{"formula": "Ir₃CoSi₂", "sg": "Pmc2₁", "case": "(110) facet, 6.9 Å thin film", "xc": "GGA-PBEsol", "vacuum work function [eV]": 5.08}
{"formula": "TiNi₄Al₅", "sg": "P4/mmm", "case": "(110) facet, 8.0 Å thin film", "xc": "GGA-PBEsol", "vacuum work function [eV]": 4.61}
{"formula": "NbMoSe4", "case": "neutral Mo vacancy in a sheet, 36-atom cell", "xc": "r²SCAN+D3(BJ)-ATM", "vacuum work function [eV]": 5.61}
{"formula": "HfCu2Si2", "sg": "I4/mmm", "case": "(100) surface, 5.5 Å film", "xc": "r²SCAN", "vacuum work function [eV]": 4.62}
{"formula": "Nb₅Ga₃", "case": "thin (101)-oriented layer, approx. thickness 11 Å, Ta instead of the outermost Nb", "xc": "r²SCAN", "vacuum work function [eV]": 4.12}
{"formula": "Fe₄Ni₅", "case": "thin (100)-oriented layer, around 11 Å thick, {110} surface in the parent cubic setting, substitutional Ru on the outermost Fe sites", "xc": "mBEEF", "vacuum work function [eV]": 4.34}
{"formula": "V3B4", "sg": "Immm", "case": "(010) surface, 7.5 Å film", "xc": "HISS", "vacuum work function [eV]": 4.58}
{"formula": "Cr₂Pd₂C", "case": "thin (101̄1)-oriented layer, around 7 Å in thickness, indices relative to the ordered structure's axes, outermost Cr exchanged for Ti", "xc": "HSEsol", "vacuum work function [eV]": 3.92}
{"formula": "MgYAl", "sg": "P6̄2m", "case": "(101̄0) facet, 6.3 Å thin film", "xc": "DFT-LDA", "vacuum work function [eV]": 3.19}
{"formula": "TaAlSi", "case": "thin (0001)-oriented layer, approx. thickness 11 Å, Ga instead of the outermost Al", "xc": "MS0", "vacuum work function [eV]": 3.94}
{"formula": "Mg₅Ni", "sg": "P4/mmm", "case": "(110) facet, 6.6 Å thin film", "xc": "HSE", "vacuum work function [eV]": 3.63}
{"formula": "PtAu₃", "case": "thin (112̄0)-oriented layer, around 7 Å thick, {110} surface in the parent cubic setting, substitutional Ni on the outermost Au sites", "xc": "GGA-PBEsol", "vacuum work function [eV]": 4.68}